DFT results

formula & system & functional & remark & result \\
\hline
V_O containing one H in amorphous In_4Sn_1Zn_1O_x & Fermi level at E$_{c}$, μ referenced to ½E[O$_{2}$] and ½E[H$_{2}$] & r²SCAN & a learned potential made the glass; not checked against measurements & standard deviation of the formation energy over sites, charge state +1 0.39 eV \\
fluorine substituting for oxygen in amorphous gallium zinc oxide with Ga:Zn = 2:1 & Fermi level at E$_{c}$, μ referenced to ½E[F$_{2}$] and ½E[O$_{2}$] & HISS & a learned potential made the glass; not checked against measurements & standard deviation of the formation energy over sites, charge state +1 0.43 eV; standard deviation of the formation energy over sites, charge state -1 0.66 eV \\
nitrogen substituting for oxygen in amorphous indium zinc oxide with In:Zn = 5:1 & Fermi level at E$_{c}$, μ referenced to ½E[N$_{2}$] and ½E[O$_{2}$] & r²SCAN & a learned potential made the glass; not checked against measurements, and a related check on crystals missed & standard deviation of the formation energy over sites, charge state -1 0.27 eV \\
interstitial O in amorphous In-Ga oxide (In:Ga = 1:2) & Fermi level at the conduction band minimum, against ½O2 & HSE06 & a learned potential made the glass; not checked against measurements, and a related check on crystals missed & standard deviation of the formation energy over sites, charge state -2 0.29 eV \\
chlorine substituting for oxygen in amorphous gallium zinc oxide with Ga:Zn = 1:2 & Fermi level at E$_{c}$, μ referenced to ½E[Cl$_{2}$] and ½E[O$_{2}$] & HISS & a learned potential made the glass; not checked against measurements & standard deviation of the formation energy over sites, charge state +1 0.45 eV \\
a-Sn-Zn-O (Sn:Zn = 1:2) containing an H_i defect & Fermi energy at E$_{C}$, chemical potential set by ½H$_{2}$ & r²SCAN & a learned potential made the glass; not checked against measurements; some of its traps are shallow in r2SCAN, and may ionise in a larger cell & standard deviation of the formation energy over sites, charge state -1 0.44 eV; standard deviation of E$_{form}$ across sites for q = -1 (only the hydride included at q = -1) 0.41 eV \\